Computed values

formula, symmetry, case, method, remark, result
N2OZr8(010) surface, C2/m, film 7.6 angstroms in thickness, r2SCAN+rVV10, -, electronic DOS in a window of about ±0.2 eV centered on the Fermi energy 0.713 states/eV per atom
Ga2Rh2Y, -, "(100) thin film, thickness t ≈ 8 Å (ordered-cell indices), Ge substitution at the outermost Ga sites", DFT (r2SCAN), -, electronic DOS in a window of about ±0.2 eV centered on the Fermi energy 0.611 states/eV per atom
Ga5PtRh4, P4/mmm, -, HISS, -, electronic DOS in a window of about ±0.2 eV centered on the Fermi energy 0.229 states/eV per atom
RuTi3(110) surface, P4/mmm, film 8.6 angstroms in thickness, r2SCAN+SOC, -, electronic DOS in a window of about ±0.2 eV centered on the Fermi energy 0.856 states/eV per atom
CuNiRu, Imm2, -, optB86b-vdW, -, electronic DOS in a window of about ±0.2 eV centered on the Fermi energy 1.483 states/eV per atom; average vF 2.064 10⁵ m/s
Au3Sr(10-10) surface, R-3m, film 12.1 angstroms in thickness, DFT (PBEsol), -, electronic DOS in a window of about ±0.2 eV centered on the Fermi energy 0.292 states/eV per atom
AlHfNiPd(11-20) surface, P-6m2, film 4.1 angstroms in thickness, DFT (PBEsol), -, electronic DOS in a window of about ±0.2 eV centered on the Fermi energy 0.769 states/eV per atom
FeNi, -, "(110) thin film, ~9 Å slab cut parallel to {100} of the cubic parent structure, with Ru occupying the outermost Fe sites", vdW-DF-cx, -, electronic DOS in a window of about ±0.2 eV centered on the Fermi energy 1.486 states/eV per atom; spin polarisation in the vicinity of the Fermi level 10.97 %; highest spin magnetic moment among all atomic sites 2.549 μB
Ag5Sc6Sn(001) surface, Immm, film 21.7 angstroms in thickness, DFT (PBEsol), -, electronic DOS in a window of about ±0.2 eV centered on the Fermi energy 0.996 states/eV per atom
Mo5W4(110) surface, I4/mmm, film 20.0 angstroms in thickness, DFT (PBEsol), doubtful, electronic DOS in a window of about ±0.2 eV centered on the Fermi energy 0.621 states/eV per atom
Au3Co2Ti3(10-10) surface, P-62m, film 17.6 angstroms in thickness, DFT (LDA), -, electronic DOS in a window of about ±0.2 eV centered on the Fermi energy 0.936 states/eV per atom
Al2Mg3Pd4(10-11) surface, P-3m1, film 10.3 angstroms in thickness, rev-vdW-DF2, -, electronic DOS in a window of about ±0.2 eV centered on the Fermi energy 0.394 states/eV per atom
Ca3Ni2Ga4, C2/m, "(010) surface, 4.3 Å film", DFT (PBEsol), -, electronic DOS in a window of about ±0.2 eV centered on the Fermi energy 0.565 states/eV per atom
BCo2GeY(100) surface, I4mm, film 3.7 angstroms in thickness, HSE12, doubtful, electronic DOS in a window of about ±0.2 eV centered on the Fermi energy 0.211 states/eV per atom
Hf4CN3, P-3m1, "(10-10) surface, 13.6 Å film", hybrid DFT (HSE06), -, electronic DOS in a window of about ±0.2 eV centered on the Fermi energy 0.197 states/eV per atom
Ga3PtSr, Cmcm, -, HSEsol, -, electronic DOS in a window of about ±0.2 eV centered on the Fermi energy 0.243 states/eV per atom